Calculated properties

formula  case  theory  remark  net Bader charge of the molybdenum atom in the ground state [e]  Bader charge on core-ionised Mo, counting the hole's positive charge [e]
half-monolayer (2×1) phase of O in triply coordinated sites on Mo(110)  surface Mo atom (bonded to 2 O and 10 Mo, and to S of the adsorbate; 1.0 Å below the adsorbate-free surface's top heavy atom) beside intact adsorbed EtSH, adsorbed at a surface density of 0.89 × 10¹⁴ per cm²  r2SCAN on r2SCAN+rVV10 geometries  at best metastable, as a reacted form is lower  0.71  0.25